C6* (chain) → CCCC* + C2* on Ru(10-15) (chain-C6: a chain of bare carbon atoms) was studied in harmonic transition-state theory on RPBE//rev-vdW-DF2, where its log10 of the rate constant of the forward reaction in s⁻¹ at 200 °C equals 3.6, its log10 of the rate constant of the forward reaction in s⁻¹ at 300 °C equals 5.3, its log10 of the rate constant of the forward reaction in s⁻¹ at 400 °C equals 6.5 and its base-10 logarithm of the per-site reverse rate constant in s⁻¹ at 300 °C and unit coverages equals -2.6.
Within harmonic transition-state theory on r2SCAN+rVV10//rev-vdW-DF2, the elementary step C2H2* + O* → CHC* + OH* on Mo(321) (remark: the same calculation in rev-vdW-DF2 missed its lab check on barriers) is found to have a log10 k_fwd (s⁻¹ per site, unit coverages) at 200 °C of -1.9, a log10 k_fwd (s⁻¹ per site, unit coverages) at 300 °C of 0.7, a log10 k_fwd (s⁻¹ per site, unit coverages) at 400 °C of 2.6 and a base-10 logarithm of the per-site reverse rate constant in s⁻¹ at 300 °C and unit coverages of 4.3.
Within harmonic transition-state theory on rev-vdW-DF2, the reaction Ir(EtCp)* → Ir* + (EtCp)* on Ir(211) (remark: this method missed its lab check on barriers; the saddle has no imaginary mode on a rigid slab; the barrier may be too low, as DFT didn't follow the whole path; a much lower path may exist) is found to have a log10 of the rate constant of the forward reaction in s⁻¹ at 200 °C of -1.0, a log10 of the rate constant of the forward reaction in s⁻¹ at 300 °C of 1.5, a log10 of the rate constant of the forward reaction in s⁻¹ at 400 °C of 3.3 and a base-10 logarithm of the per-site reverse rate constant in s⁻¹ at 300 °C and unit coverages of 1.8.
the elementary step CH3NC* → CH2NC* + H* on the Ru/Si-terminated (110) surface of RuSi in the CsCl structure type was studied in harmonic transition-state theory on rev-vdW-DF2 (remark: this method missed its lab check on barriers), where its log10 of the rate constant of the forward reaction in s⁻¹ at 200 °C equals -1.8, its log10 of the rate constant of the forward reaction in s⁻¹ at 300 °C equals 0.3, its log10 of the rate constant of the forward reaction in s⁻¹ at 400 °C equals 1.8 and its base-10 logarithm of the per-site reverse rate constant in s⁻¹ at 300 °C and unit coverages equals 7.8.
the CH3NC(CH3)(O)NCH3* fragmentation step giving CH3NC(CH3)O* + CH3N* on an Rh(111) slab was studied in harmonic transition-state theory on RPBE//rev-vdW-DF2, where its log10 of the rate constant of the forward reaction in s⁻¹ at 200 °C equals 11.8, its log10 of the rate constant of the forward reaction in s⁻¹ at 300 °C equals 12.2, its log10 of the rate constant of the forward reaction in s⁻¹ at 400 °C equals 12.4 and its base-10 logarithm of the per-site reverse rate constant in s⁻¹ at 300 °C and unit coverages equals -9.2.
Within harmonic transition-state theory on rev-vdW-DF2, dissociation of adsorbed SiF2CH3 into adsorbed SiFCH3 and an adsorbed F atom on Si-terminated PtSi(011) (axes b < a < c) (remark: this method missed its lab check on barriers) is found to have a log10 of the rate constant of the forward reaction in s⁻¹ at 200 °C of 6.3, a log10 of the rate constant of the forward reaction in s⁻¹ at 300 °C of 7.3, a log10 of the rate constant of the forward reaction in s⁻¹ at 400 °C of 8.1 and a base-10 logarithm of the per-site reverse rate constant in s⁻¹ at 300 °C and unit coverages of 7.1.